With MACE-MPA-0 (machine-learned potential), we obtain for the V$_{\mathrm{Zr}}$ (q = 0) defect in cubic ordered Hf$_{0.5}$Zr$_{0.5}$Al$_2$ [F$\bar{4}$3m, #216] (24-atom simulation cell, with respect to the elemental phases) a ΔE$_f$ of 2.97 eV.
With LDA, we obtain for the (010) surface plane of monoclinic N1 S1 Sc4 [C2/m, #12] (d$_{slab}$ = 10.0 Å) (remark: doubtful: it includes the strain energy of another functional's geometry) a surface energy σ of 1.72 J/m².
Calculations on the (001) surface plane of monoclinic Cr1 La2 O6 [C2/c, #15] (d$_{slab}$ = 4.0 Å) with BEEF-vdW (remark: doubtful: it includes the strain energy of another functional's geometry) yield a surface energy σ of 0.70 J/m².
With TM, we obtain for the Pb$_{\mathrm{Pt}}$ defect (site 2 of 2) in rhombohedral Al9 Cu4 Pt2 [R3, #146] (1 of 4 replaced) a N(E) within ~0.4 eV of E$_F$ of 0.284 states/eV per atom.
Calculations on rock-salt indium monotelluride with PBEsol+D3(BJ) yield a N(E) within ~0.4 eV of E$_F$ of 0.455 states/eV per atom.
With PET-OMat-S (machine-learned potential), we obtain for the (10-10) surface of BaNi3 [P63/mmc] (10.6 Å film) a surface energy σ of 1.30 J/m².
With HSE06, we obtain for the S$_{\mathrm{Se}}$ (q = 0) defect (site 1 of 4) in monoclinic ordered Cd$_{0.125}$Hg$_{0.875}$S$_{0.5}$Se$_{0.5}$ [Pm, #6] (32-atom simulation cell, with respect to the elemental phases) (remark: doubtful: it includes the strain energy of another functional's geometry) a ΔE$_f$ of 0.14 eV.
With MS1, we obtain for monoclinic chromium diphosphide (CrP$_2$) [C2/m, #12] a N(E) within ~0.2 eV of E$_F$ of 0.179 states/eV per atom.
Calculations on Ti substituting for Hf in MgHfZrPd [P4mm] (1 in 8) with r2SCAN yield a unit cell dimension a of 3.257 angstrom, a c of 7.448 angstrom, an avg. dopant–NN distance (13 neighbors) of 3.027 angstrom and an atomic volume change ΔΩ/Ω$_0$ of -0.816 %.
Calculations on orthorhombic Ir1 La4 Ru1 [Cmmm, #65] with r2SCAN+SOC yield a calculated band-gap energy of 0.00 eV.
With rSCAN, we obtain for Pt2CuZn [P4/mmm] a N(E) within ~0.4 eV of E$_F$ of 0.503 states/eV per atom.
Calculations on the V$_{\mathrm{Pt}}$ (q = 0) defect in trigonal Pd2 Pt1 Te6 [P$\bar{3}$m1, #164] (36-atom simulation cell, with respect to the elemental phases) with MACE-MPA-0 (machine-learned potential) yield a ΔE$_f$ of 1.78 eV.
Calculations on the As$_{\mathrm{Si}}$ defect (5-fold site) in tetragonal Ir4 Nb1 Si3 Y2 [P$\bar{4}$m2, #115] (1 of 12 replaced) with HSE06 yield a substitution energy of 0.76 eV.
Calculations on Ta substituting for Yb (3-fold site) in Yb5Cu2Cd [Fmmm] (1 in 20) with PBEsol (remark: doubtful) yield a substitution energy of 2.53 eV.
Calculations on tetragonal In1 Rh2 Sn1 [I4/mmm, #139] with PBEsol yield a cell volume per atom of 16.5 Å³/atom.
Calculations on TiRh2Pd [P4/mmm] with LDA yield a calculated band-gap energy of 0.00 eV.
Calculations on the (010) surface plane of monoclinic La6 P1 Sb5 [C2/m, #12] (d$_{slab}$ = 20.3 Å) with r2SCAN+SOC (remark: doubtful: it includes the strain energy of another functional's geometry) yield a surface energy σ of 0.98 J/m².
Calculations on tetragonal Cd1 Ge1 Se4 Tl2 [I$\bar{4}$2m, #121] with PBEsol yield an incompressibility of 30 GPa.
With HSE06, we obtain for SrCa5Se6 [P-62m] a calculated band-gap energy of 2.59 eV.
Calculations on a sheet of In4Se3S [P2/m] (2 layers) with r2SCAN+rVV10 yield a harmonic average of the effective mass of holes over crystal directions of 4.305 m_0.
Calculations on the Si$_{\mathrm{Al}}$ (q = 0) defect in trigonal Al3 Cu1 Si2 Zr3 [P31m, #157] (54-atom simulation cell, with respect to the elemental phases) with MACE-MPA-0 (machine-learned potential) yield a ΔE$_f$ of 0.48 eV.
With HSE06+D3(BJ), we obtain for the Ga$_{\mathrm{Sn}}$ defect in trigonal Hf3 S2 Se8 Sn2 [P$\bar{3}$m1, #164] (1 of 6 replaced) (remark: doubtful: it includes the strain energy of another functional's geometry) a substitution energy of 0.81 eV.
With evGW0@r2SCAN, we obtain for orthorhombic ordered Sr$_{0.5}$Ca$_{0.5}$Ag$_2$GeS$_4$ [P222, #16] a calculated band-gap energy of 1.39 eV.
Calculations on the (100) surface plane of orthorhombic Au3 Zr1 [Pmmn, #59] (d$_{slab}$ = 12.0 Å) with HISS+SOC yield a N(E) within ~0.2 eV of E$_F$ of 0.436 states/eV per atom.
With r2SCAN, we obtain for the (001) surface plane of cubic Na3 Nb1 Se4 [I$\bar{4}$3m, #217] (d$_{slab}$ = 7.4 Å) an electron affinity χ of 4.38 eV.
Calculations on UNi4Pt [R3m] with HSE06 (remark: doubtful: it includes the strain energy of another functional's geometry) yield a mixing enthalpy with respect to F$\bar{4}$3m UPt$_5$ and F$\bar{4}$3m UNi$_5$ of 0.900 meV per atom.
With BEEF-vdW, we obtain for the (11$\bar{2}$0) surface plane of trigonal Al3 Cu1 Y2 [P3m1, #156] (d$_{slab}$ = 8.9 Å) (remark: doubtful: it includes the strain energy of another functional's geometry) a surface energy σ of 1.41 J/m².
With PBEsol, we obtain for a neutral Pd vacancy (site 3 of 5) in MnPd14Ag [P4/mmm] (32-atom cell) a N(E) within ~0.4 eV of E$_F$ of 1.388 states/eV per atom, a spin polarization near E$_F$ of 5.48 %, a total magnetic moment per cell of 10.16 Bohr magnetons and a largest local magnetic moment (spin contribution) of 3.980 Bohr magnetons.
Calculations on the V$_{\mathrm{Pd}}$ (q = 0) defect in tetragonal Ni5 Pd4 [I4/mmm, #139] (cell size N$_{atoms}$ = 27) with HSE06 (remark: doubtful: the cells may be in different spin or electronic states, so their differences needn't come from the stated change) yield a N(E) within ~0.4 eV of E$_F$ of 0.319 states/eV per atom, a spin polarization near E$_F$ of -34.32 %, a total magnetic moment per cell of 17.56 Bohr magnetons and a largest local magnetic moment (spin contribution) of 1.337 Bohr magnetons.
With HISS, we obtain for the (11$\bar{2}$0) surface plane of rhombohedral ordered GeHf$_{0.5}$Ti$_{0.5}$O$_3$ [R3m, #160] (d$_{slab}$ = 11.2 Å) an electron affinity χ of 2.36 eV.
Calculations on the (110) surface plane of Heusler YCu$_2$In (d$_{slab}$ = 9.2 Å) with LDA yield a calculated band-gap energy of 0.00 eV.
With SevenNet-0 (machine-learned potential), we obtain for orthorhombic ordered Fe$_3$Ga$_2$Si$_{2.5}$Ge$_{1.5}$ [Amm2, #38] a transverse sound velocity v$_t$ of the polycrystalline aggregate of 2.251 km s⁻¹ and a Debye temperature from elastic constants of 320.6 K.